First-principles data

rSCAN predicts that B19 PtNb ([010]–[001] shear strain: +1.8%) has a density of states within about 0.2 eV of the Fermi level of 0.839 states/eV per atom and a mean Fermi velocity of 4.165 10⁵ m/s.

r²SCAN predicts that VHf2S2Se4 [C2] has a density of states within about 0.2 eV of the Fermi level of 0.318 states/eV per atom, a spin polarisation near the Fermi level of 75.87 % and a largest spin moment on one atom of 1.415 μB.

r²SCAN predicts that Mo2RuNb [No. 216] has a density of states within about 0.2 eV of the Fermi level of 0.896 states/eV per atom, a Drude plasma energy (mean over directions) of 5.103 eV and a resistivity times mean free path, ρλ (mean over directions) of 8.690 10⁻¹⁶ Ω m².

LDA gives rhombohedral BaBiO3 [R-3] (+0.75% biaxial strain in the (11-20) plane) a density of states within about 0.2 eV of the Fermi level of 0.080 states/eV per atom and a mean in-plane stress, positive in tension of 0.138 GPa.

HSE06 predicts that Sn4Ag3 [No. 166] has a density of states within about 0.2 eV of the Fermi level of 0.415 states/eV per atom.

TM gives MoWHfTa [No. 216] a density of states within about 0.2 eV of the Fermi level of 1.154 states/eV per atom and a mean Fermi velocity of 5.494 10⁵ m/s.

PBEsol gives Pt3Ir [No. 139] a density of states within about 0.2 eV of the Fermi level of 1.552 states/eV per atom, a mean Fermi velocity of 3.574 10⁵ m/s, a Drude plasma energy (mean over directions) of 6.929 eV, a Drude plasma energy (in the basal plane) of 7.391 eV, a Drude plasma energy (along c) of 5.897 eV and a resistivity times mean free path, ρλ (mean over directions) of 4.532 10⁻¹⁶ Ω m².

optB88-vdW predicts that Ti2InN [R-3m] has a density of states within about 0.2 eV of the Fermi level of 0.625 states/eV per atom and a mean Fermi velocity of 2.365 10⁵ m/s.

HSE06 predicts that LiGeP2 [No. 122] has a density of states within about 0.2 eV of the Fermi level of 0.558 states/eV per atom.

r²SCAN predicts that Mo2Ti3Nb4 [No. 164] (constrained to the Nb4W3Mo2 lattice) has a density of states within about 0.2 eV of the Fermi level of 1.345 states/eV per atom.

r²SCAN predicts that BaMn2SbAs [I4mm] (remark: not the ground state; doubtful: it relaxed to a cell whose proportions differ from the given one's by over 8%) has a density of states within about 0.2 eV of the Fermi level of 0.541 states/eV per atom, a spin polarisation near the Fermi level of -35.48 %, a shear modulus (Hill average) of 21.33 GPa, a Young's modulus (Hill average) of 54.13 GPa, an elastic constant C11 of 81.29 GPa and an elastic constant C12 of 16.49 GPa.

SG4 gives Cu3C [No. 182] a density of states within about 0.2 eV of the Fermi level of 0.655 states/eV per atom, a shear modulus (Hill average) of 20.09 GPa, a Young's modulus (Hill average) of 57.68 GPa, an elastic constant C11 of 192.0 GPa, an elastic constant C12 of 157.3 GPa and an elastic constant C13 of 125.7 GPa.